AuCo4Cu3Ni2Pt6 (P1); r2SCAN meta-GGA (remark: doubtful: it includes the strain energy of another functional's geometry); energy of mixing from Co2Pt3NiCu2 and Co2Pt3NiAu2 in the C2/m structure 1.962 meV/atom
Au3Co4CuNi2Pt6 (P1); r2SCAN meta-GGA (remark: doubtful: it includes the strain energy of another functional's geometry); energy of mixing from Co2Pt3NiCu2 and Co2Pt3NiAu2 in the C2/m structure 2.221 meV/atom